Simulation summary

compound; symmetry; theory; result; observed
ZnTe doped to 10^19 cm⁻³ with lithium and grown at 1000 °C with the anion chemical potential a fraction 1 of the way from the anion-poor to the anion-rich limit; -; HSE (33% exact exchange) defect energies in mass action; "log10 of the hole concentration in cm⁻³ 19.00; log₁₀ solid solubility (cm⁻³) 20.47; supersaturation Δμ -0.439 eV"; -
chalcopyrite InLiTe2; -; an optimally tuned hybrid with spin-orbit coupling; calculated band gap Eg 2.5 eV; band gap 1.5 eV (tetragonal, direct)
ZnCuNb2Ti2; Pmma, #51; r²SCAN; E_form -0.1 eV per atom; -
V2TiC(001); P4/nmm, #129; r2SCAN+rVV10; surface energy 2.6 J/m²; -
LaIrSn; P-62m; GGA-PBE; volume 23 Å³ per atom; -
Sn7PdF32; P4/mmm, #123; optB86b-vdW; "ρ_calc 4.85 g/cm³; energy above the convex hull of competing phases 25 meV/atom"; -
Cu4IrLa; Cmmm, #65; r²SCAN; "ρ_calc 10.36 g/cm³; energy above the convex hull of competing phases -23 meV/atom; energy of cohesion 4.74 eV per atom; DOS(EF) 0.30 per eV per atom"; -
LaRu3B2; P6/mmm; GGA-PBE; E_form -0.4 eV per atom; -